DFT results

According to DFT-r2SCAN, monoclinic IrLaSr in P21/m, no. 11 has a CIE 1976 lightness of 68, a CIELAB a* of 1, a b* (CIELAB color) of -1 and a chroma in the CIE L*a*b* colour space of 1.
At the DFT-r2SCAN level, Co2Pt in Cmcm shows a CIE 1976 lightness of 86, a CIELAB a* of 0.00, a b* (CIELAB color) of 1 and a chroma in the CIE L*a*b* colour space of 2.
According to DFT-r2SCAN, orthorhombic NiTiB3 in Cmcm, no. 63 has a CIE 1976 lightness of 78, a CIELAB a* of -1, a b* (CIELAB color) of 4 and a chroma in the CIE L*a*b* colour space of 5.
At the DFT-r2SCAN level, Y3Ag4Sn2Si2 in Immm shows a CIE 1976 lightness of 76, a CIELAB a* of 0.00, a b* (CIELAB color) of 0.00 and a chroma in the CIE L*a*b* colour space of 0.00.
According to DFT-r2SCAN, orthorhombic Tl2PdEu in Cmcm, no. 63 has a CIE 1976 lightness of 80, a CIELAB a* of -3, a b* (CIELAB color) of 4 and a chroma in the CIE L*a*b* colour space of 4.
According to DFT-r2SCAN, tetragonal Pt3MgSc2 in P4/mmm, no. 123 has a CIE 1976 lightness of 81, a CIELAB a* of 1, a b* (CIELAB color) of 17 and a chroma in the CIE L*a*b* colour space of 17.
At the DFT-r2SCAN level, orthorhombic InRu6Hf5 in Immm, no. 71 shows a CIE 1976 lightness of 75, a CIELAB a* of 1, a b* (CIELAB color) of 2 and a chroma in the CIE L*a*b* colour space of 2.
At the DFT-r2SCAN level, Zr2Pd2Bi in P4/mbm shows a CIE 1976 lightness of 80, a CIELAB a* of -3, a b* (CIELAB color) of -1 and a chroma in the CIE L*a*b* colour space of 3.
According to DFT-r2SCAN, Ni2InGa in P4/mmm has a CIE 1976 lightness of 75, a CIELAB a* of -3, a b* (CIELAB color) of 10 and a chroma in the CIE L*a*b* colour space of 10.
At the DFT-r2SCAN level, Ni2CoAl in I4/mmm shows a CIE 1976 lightness of 83, a CIELAB a* of 0.00, a b* (CIELAB color) of 1 and a chroma in the CIE L*a*b* colour space of 1.
At the DFT-r2SCAN level, rhombohedral Nb3TaMg4N8 in R-3m, no. 166 shows a CIE 1976 lightness of 50, a CIELAB a* of -2, a b* (CIELAB color) of -22 and a chroma in the CIE L*a*b* colour space of 22.
According to DFT-r2SCAN, cubic AuAg4Ca in F-43m, no. 216 has a CIE 1976 lightness of 86, a CIELAB a* of 1, a b* (CIELAB color) of 9 and a chroma in the CIE L*a*b* colour space of 9.